DFT results

Q: What does DFT-r2SCAN give for Bi2CaSn2 (space group R-3m)?
A: The DOS near E_F (about ±0.2 eV) is 0.067 states/eV per atom.

Q: What does LAK give for C5H13Cl3N2Zn (space group P2_1) (remark: doubtful)?
A: The orientationally averaged effective hole mass (harmonic average) is 3.658 mₑ.

Task: estimate the DFT-PBEsol result for Al2Ba2O5 (space group P4/mmm).
Answer: elastic constant C33 251.5 GPa, elastic constant C44 83.14 GPa and Poisson's ratio (Hill) 0.264

Q: What does DFT-PBEsol give for AlPd2Y (space group P6_3/mmc)?
A: The atomic volume is 18.3 Å3/atom.